Simulation summary

| crystal | symmetry | system | theory | remark | surface energy [J/m²] | experimental value |
|---|---|---|---|---|---|---|
| K | Im-3m | (111) surface, 16.6 Å film | RPBE | doubtful: it includes the strain energy of another functional's geometry | 0.12 | K (Im-3m): mean surface energy 0.12 J/m² |
| BaSrCuO3 | Imm2 | (010) surface, 4.0 Å film | SevenNet-l3i5 (machine-learned potential) | - | 0.60 | - |
| NiFe(10-10) slab | R-3m, No. 166 | 5.1 Å thick layer | DFT-LDA | doubtful: it includes the strain energy of another functional's geometry | 3.13 | - |
| LiFeN(11-20) slab | P63mc, No. 186 | 8.8 Å thick layer | DFT (PBEsol) | doubtful | 1.67 | - |
| TiHfCN | R3m | (11-20) surface, 6.3 Å film | DFT (PBEsol) | doubtful: it includes the strain energy of another functional's geometry | 3.36 | - |
| Pb3Se2Te(100) slab | Immm, No. 71 | 8.9 Å thick layer | LDA (VWN) | doubtful: it includes the strain energy of another functional's geometry | 0.39 | - |
| Fe3Ge(111) slab | Pm-3m, No. 221 | 6.2 Å thick layer | MACE-MPA-0 (machine-learned potential) | - | 1.64 | - |
| rutile-type iridium oxide(100) slab | - | 6.8 Å thick layer | MACE-MPA-0 (machine-learned potential) | - | 1.70 | - |
| polar orthorhombic hafnium oxide(100) slab | Pca21, No. 29 | 5.2 Å thick layer | DFT-LDA | doubtful: it includes the strain energy of another functional's geometry | 1.77 | - |
| HfIn(010) slab | Pnma, No. 62 | 8.2 Å thick layer | DFT (PBEsol) | - | 1.55 | - |
| ordered LuAl0.5Ga0.5B4(010) slab | Amm2, No. 38 | 9.2 Å thick layer | r2SCAN meta-GGA | - | 2.85 | - |
| oP10-iron tetraboride(010) slab | - | 10.5 Å thick layer | r2SCAN meta-GGA | doubtful: it includes the strain energy of another functional's geometry | 3.71 | - |
| hafnium germanate(100) slab | Cmmm, No. 65 | 12.9 Å thick layer | SCAN | doubtful: it includes the strain energy of another functional's geometry | 1.10 | - |
| lutetium pyrosilicate(110) slab | C2/m, No. 12 | 15.9 Å thick layer | MACE-MPA-0 (machine-learned potential) | - | 1.05 | - |
| AlBAs2 | R3m | (11-20) surface, 12.8 Å film | LAK | doubtful: it includes the strain energy of another functional's geometry | 0.58 | - |
| RuIrNiCu(110) slab | Pmm2, No. 25 | 6.5 Å thick layer | DFT-LDA | doubtful: it includes the strain energy of another functional's geometry | 2.86 | - |
| MnVP2 | Pmn21 | (100) surface, 9.2 Å film | DFT (PBEsol) | doubtful | 2.24 | - |
| zirconium germanate(100) slab | Cmmm, No. 65 | 9.8 Å thick layer | rigid-ion Morse (force field) | - | 2.33 | - |
| Ta2NbC3(10-10) slab | P-3m1, No. 164 | 10.9 Å thick layer | rev-vdW-DF2 | doubtful: it includes the strain energy of another functional's geometry | 3.81 | - |
| Ga2Al2SiO8 | C2/m | (001) surface, 15.0 Å film | DFT (PBEsol) | doubtful: it includes the strain energy of another functional's geometry | 2.01 | - |
| CuPt-ordered InAs0.5Sb0.5(11-20) slab | R3m, No. 160 | 4.4 Å thick layer | PET-MAD-S 1.6 (machine-learned potential) | - | 0.42 | - |
| wurtzite-derived magnesium germanium nitride(100) slab | - | 5.5 Å thick layer | r²SCAN+D3(BJ)-ATM | - | 1.88 | - |
| Cd2SSe | P3m1 | (11-20) surface, 6.3 Å film | DFT (PBEsol) | - | 0.37 | - |
| La2FeAlO6(11-20) slab | R-3, No. 148 | 11.1 Å thick layer | DFT (PBE) | not the ground state | 0.90 | - |